Calculated properties

[DFT (LDA)] Zn-Zr co-doped h-BN-like AlN (16.7% Zn, 16.7% Zr of cation sites), constrained to be planar, lattice-matched in plane to wurtzite (0001), biaxially strained by -1%, one SQS supercell (Al32Zn8Zr8N48) (remark: not checked against measurements): energy relative to the wurtzite film = 348.7 meV per formula unit
[HSE06 on r2SCAN+rVV10 geometries] Ca-Hf co-doped h-BN-like GaN (8.33% Ca, 8.33% Hf of cation sites), constrained to be planar, lattice-matched in plane to wurtzite (0001), biaxially strained by +2%, one SQS supercell (Ga40Ca4Hf4N48) (remark: not checked against measurements): energy relative to the wurtzite film = 357.8 meV per formula unit
[HSE06 on r2SCAN+rVV10 geometries] layered hexagonal (held flat) AlN with Si on 6.25% of the cation sites and compensating vacancies on 2.08% of the cation sites, clamped to the wurtzite phase's (0001) plane at -3% biaxial strain, one quasi-random Al44Si3N48 cell (remark: not checked against measurements): energy relative to the wurtzite film = 633.0 meV per formula unit
[DFT-PBEsol] AlN:Hf with compensating cation vacancies, layered hexagonal with the layers fixed flat, cation-site fractions 6.25% Hf and 2.08% vacant, lattice-matched in plane to wurtzite (0001), biaxially strained by +1%, one SQS supercell (Al44Hf3N48) (remark: not checked against measurements): energy relative to the wurtzite film = 251.8 meV per formula unit
[DFT (LDA)] Zn-Hf co-doped h-BN-like AlN (8.33% Zn, 8.33% Hf of cation sites), constrained to be planar, lattice-matched in plane to wurtzite (0001), biaxially strained by +2%, one SQS supercell (Al40Zn4Hf4N48) (remark: not checked against measurements): energy relative to the wurtzite film = 198.8 meV per formula unit
[DFT-PBEsol] layered hexagonal phase of ZnO with a calcium cation fraction of 25%, constrained to stay flat, lattice-matched in plane to wurtzite (0001), biaxially strained by 0%, one SQS supercell (Zn36Ca12O48) (remark: not checked against measurements): energy relative to the wurtzite film = 165.8 meV per formula unit
[DFT-PBEsol] layered hexagonal phase of AlN with an yttrium cation fraction of 33.3%, constrained to stay flat, lattice-matched in plane to wurtzite (0001), biaxially strained by 0%, one SQS supercell (Al32Y16N48) (remark: not checked against measurements): energy relative to the wurtzite film = 296.8 meV per formula unit